zinc-blende Si₀.₅Ge₀.₅ in #216, Co_{Si}, an ordered alloy, charge -2, spin 3/2, about Td symmetry, nucleus: Ge with 1 Co at 2.36 Å and 3 Si at 2.39 Å, 2.36 Å from the atom with the most spin, mean of 4 alike by HSE06 (remark: the isotropic part lacks core polarization) → principal ⁷³Ge hyperfine value (smallest in size) -5.60 MHz, principal ⁷³Ge hyperfine value (middle in size) -5.60 MHz, principal ⁷³Ge hyperfine value (largest in size) -5.97 MHz
rutile germanium oxide, Fe_{Ge}, charge +1, spin 3/2, about D2h symmetry, nucleus: Ge with 6 O at 1.86 to 1.90 Å, 2.89 Å from the atom with the most spin, mean of 2 alike by HSE06 (remark: the isotropic part lacks core polarization) → principal ⁷³Ge hyperfine value (smallest in size) -4.05 MHz, principal ⁷³Ge hyperfine value (middle in size) -4.05 MHz, principal ⁷³Ge hyperfine value (largest in size) -4.98 MHz
germanium (Ge), Co_{Ge}, at the measured lattice, charge -1, spin 1, about C3v symmetry, nucleus: Ge with 1 Co at 2.39 Å and 3 Ge at 2.44 to 2.46 Å, 2.39 Å from the atom with the most spin by HSE06 (remark: sensitive to the k-mesh; rough, as it's sensitive to the k-mesh; the isotropic part lacks core polarization) → principal ⁷³Ge hyperfine value (smallest in size) 5.21 MHz, principal ⁷³Ge hyperfine value (middle in size) 5.21 MHz, principal ⁷³Ge hyperfine value (largest in size) 19.4 MHz
aluminum nitride (AlN), nearest-neighbor Hᵢ–Ge_{Al} pair, charge -1, spin 1/2, about Cs symmetry, nucleus: Ge with 1 H at 1.66 Å and 3 N at 2.01 to 2.10 Å, part of the defect and with the most spin by HSE06 (remark: this charge is never the stable one; the isotropic part lacks core polarization) → principal ⁷³Ge hyperfine value (smallest in size) -968 MHz, principal ⁷³Ge hyperfine value (middle in size) -969 MHz, principal ⁷³Ge hyperfine value (largest in size) -983 MHz